Calculated properties

Within PBEsol, F incorporated on the O sublattice (F_O) in tetragonal La₂BiO₂ (space group I4/mmm) (1 out of 10) is found to have a substitution energy of -0.33 eV.

Within BEEF-vdW, Pt substituting for Ni (next to 8 Al and 6 Ni) in RuNi3Al4 (space group P4/mmm) (1 in 12) (remark: doubtful: it includes the strain energy of another functional's geometry) is found to have a substitution energy of -0.55 eV.

Si incorporated on the Sn sublattice (Si_Sn) in stannite Cu₂CdSnS₄ (1 out of 4) was studied in MS1 (remark: doubtful: it includes the strain energy of another functional's geometry), where its substitution energy equals -0.71 eV.

Ge incorporated on the Ga sublattice (Ge_Ga) in tetragonal CaPtPdGa₂ (space group I4̄m2) (1 out of 10) was studied in PBEsol, where its substitution energy equals -0.03 eV.

Se incorporated on the As sublattice (Se_As) in orthorhombic CdSnPAs (space group I2₁2₁2₁) (1 out of 8) was studied in r2SCAN+SOC (remark: doubtful: it includes the strain energy of another functional's geometry), where its substitution energy equals 0.10 eV.

Ru substituting for Ta in 2H-TaSe2 (space group P63/mmc) (1 in 8) was studied in HSE06+D3(BJ) (remark: doubtful: it includes the strain energy of another functional's geometry), where its substitution energy equals 0.06 eV.

P incorporated on the Ge sublattice (P_Ge) (site 3 of 6) in monoclinic SnSi₃CGe₃ (space group Pm) (1 out of 12) was studied in r2SCAN, where its substitution energy equals -0.11 eV.

Si incorporated on the Al sublattice (Si_Al) (next to 12 Al) in cubic NiAl₇ (space group Fm3̄m) (1 out of 28) was studied in HSE06, where its substitution energy equals 0.31 eV.

Zn incorporated on the Al sublattice (Zn_Al) in trigonal ZrRuAl (space group P31m) (1 out of 9) was studied in PET-OMAD-S (machine-learned potential), where its substitution energy equals 0.68 eV.

Pd incorporated on the Cu sublattice (Pd_Cu) in tetragonal YScAgCu (space group P4mm) (1 out of 8) was studied in r2SCAN, where its substitution energy equals -1.32 eV.

Within vdW-DF3-opt1, Al incorporated on the Ga sublattice (Al_Ga) in orthorhombic LaGaO₃ (1 out of 8) (remark: doubtful: it includes the strain energy of another functional's geometry) is found to have a substitution energy of -3.29 eV.

Within rev-vdW-DF2, Pb incorporated on the Ir sublattice (Pb_Ir) in A15 Cr₃Ir (1 out of 8) (remark: doubtful: it includes the strain energy of another functional's geometry) is found to have a substitution energy of 2.85 eV.

Mn incorporated on the Al sublattice (Mn_Al) in ScAlO₃ perovskite (space group Pnma) (1 out of 8) was studied in r2SCAN+rVV10, where its substitution energy equals 3.53 eV.

Within rev-vdW-DF2, Re incorporated on the Ti sublattice (Re_Ti) in hexagonal TiS (space group P6̄m2) (1 out of 18) (remark: doubtful: it includes the strain energy of another functional's geometry) is found to have a substitution energy of 3.81 eV.

Within SOGGA11, Pt substituting for W in W (space group Im-3m) (1 in 32) (remark: doubtful: it includes the strain energy of another functional's geometry) is found to have a substitution energy of 0.69 eV.

Within AM05, Pb incorporated on the Zn sublattice (Pb_Zn) in kesterite Cu₂ZnGeS₄ (space group I4̄) (1 out of 5) (remark: doubtful: it includes the strain energy of another functional's geometry) is found to have a substitution energy of 1.76 eV.